Computed values

A (010) film of Ti3V2C5 (about 8 Å thick, with Zr for the outermost Ti) was studied in DFT-r2SCAN, where its computed band gap equals 0.00 eV.